With DFT-PBE, we obtain for Co9RhIr2 [P-62m, #189] a formation energy of 0.05 eV per atom.

With AM05, we obtain for In4Au [C2/m, #12] (remark: doubtful: it includes the strain energy of another functional's geometry) a formation energy of -0.03 eV per atom.

Calculations on γ′-Co3Ta with DFT-PBEsol yield a formation energy of -0.28 eV per atom.

Calculations on ordered Sn0.25Ge0.75 [C2/m, #12] with DFT-PBE (remark: doubtful: it includes the strain energy of another functional's geometry) yield a formation energy of 0.07 eV per atom.

Calculations on an isolated sheet of palladium(II) selenite [P21/m, #11] (1-layer-thick film) with DFT (LDA) (remark: doubtful: it includes the strain energy of another functional's geometry) yield a formation energy of -0.78 eV per atom.

With DFT-PBE, we obtain for TaNbN2 [Pmc21] a formation energy of -0.80 eV per atom.

With PBE+D3(BJ), we obtain for an isolated sheet of MoSeTe [P63mc, #186] (1-layer-thick film) a formation energy of -0.34 eV per atom.

With DFT (LDA), we obtain for an isolated sheet of NaGeI3 [P21/m, #11] (1-layer-thick film) (remark: doubtful: it includes the strain energy of another functional's geometry) a formation energy of -0.85 eV per atom.